According to r2SCAN, Zr$_{2}$CuAl$_{2}$ (space group P4/mbm) (cell parameters taken from Zr$_{2}$AuAl$_{2}$) has a calculated band gap of 0.0 eV.
At the PET-OMat-S (machine-learned potential) level, CoSn (space group P21/m) (on the lattice of AuSn) shows a softest optical mode frequency at q = 0 (negative if unstable) of 36.34 cm⁻¹.
According to HSE06, BaNiBiO$_{6}$ (space group P312) (remark: doubtful: the run may have ended in a false, metastable or unconverged electronic or spin state) has a softest optical mode frequency at q = 0 (negative if unstable) of -1284 cm⁻¹.
At the SCAN level, Cd$_{2}$Zn$_{4}$Se$_{4}$STe (space group P1) (remark: doubtful: it includes the strain energy of another functional's geometry) shows a ΔE$_{f}$ of -0.7 eV atom⁻¹.
According to MACE-MPA-0 (machine-learned potential), triclinic AlInGa2S4Se2 (space group P1, triclinic) (+0.8% uniaxial deformation along [010]) has an E$_{strain}$ of 0.197 meV per atom and an applied uniaxial stress (σ > 0 for tension) of 0.313 GPa.
At the HSE06 level, kesterite Ag$_{2}$ZnSiS$_{4}$ (uniaxially strained by +1.6% along [110], zero transverse strain) shows a softest optical mode frequency at q = 0 (negative if unstable) of 37.12 cm⁻¹.
According to PBEsol, SnGeSi$_{4}$ (space group P3m1) (at 1 GPa) has a softest optical mode frequency at q = 0 (negative if unstable) of 55.96 cm⁻¹, a direction-averaged lattice contribution to the thermal conductivity at 300 K of 39.23 W m⁻¹ K⁻¹, a phonon thermal conductivity perpendicular to the c-axis at 300 K of 44.60 W m⁻¹ K⁻¹, a c-axis component of the lattice thermal conductivity tensor at 300 K of 28.50 W m⁻¹ K⁻¹ and an orientation-averaged phonon thermal conductivity at 300 K for isotopically pure material of 44.93 W m⁻¹ K⁻¹.
According to r2SCAN+D3(BJ), ZrMo$_{2}$Se$_{8}$ (space group C2/m) (remark: without LO-TO splitting) has an ω$_{max}$(Γ) of 335 cm⁻¹.
According to r2SCAN, Ti$_{2}$VAlN$_{2}$ (space group Imm2) has a unit cell dimension a of 3.984 Å, a lattice constant b of 4.175 Å, a unit cell dimension c of 8.459 Å, a calculated density of 4.760 g/cm3 and a mean distance to the closest neighbouring atom of 2.004 Å.
At the Stillinger-Weber (force field) level, Cd$_{7}$HgS$_{8}$ (space group P3m1) shows a volume of 25 Å³ per atom.
At the PBEsol level, KTaSe$_{2}$ (space group P$\bar{6}$m2) shows a C$_{13}$ of 35.95 GPa, a C$_{33}$ of 117.8 GPa, a C$_{44}$ of 35.76 GPa, an isotropic Poisson ratio (VRH) of 0.254, a longitudinal wave speed c$_{L}$ in a polycrystal of 4.079 km/s and a v$_{t}$ (polycrystal) of 2.343 km/s.
According to LDA, NbGa (space group Cmmm) has a volume of 16 Å³ per atom.